## indium monosulfide (InS), free-standing 2D crystal, parallel bilayer, S-on-In stacking
optB88-vdW results
electron affinity χ: 5.1 eV

## WS2, sheet, two layers, parallel, S over S
r2SCAN+rVV10+SOC results
electron affinity χ: 4.1 eV